When W-site-doped 2H-WSe$_{2}$ (P63/mmc) with an atomic ratio Tc/(W + Tc) of 4.17% (6.7×10²⁰ cm⁻³) (bulk layered crystal, periodic neutral dopants, undoped r2SCAN+rVV10 lattice, site symmetry mm2, no SOC) is calculated with r2SCAN on r2SCAN+rVV10 geometries (remark: not checked against measurements; another form is close in energy, and other methods may prefer it; other states lie between the host-like edges), the calculated change in the band gap on doping (between the host-like band edges) is 0.020 eV.

When the β polymorph of Ga$_{2}$O$_{3}$ (C2/m) with 6.3×10²⁰ boron atoms per cm³ in place of 1.67% of its gallium atoms (neutral impurity under periodic boundary conditions, site surrounded by 4 O, site-symmetry group m (C$_{s}$), cell held at the undoped r2SCAN lattice, without spin-orbit coupling) is calculated with r2SCAN (remark: the same calculation in HSE06 missed its lab check; another form is close in energy, and other methods may prefer it; other states lie between the host-like edges), the calculated change in the band gap on doping (between the host-like band edges) is 0.021 eV.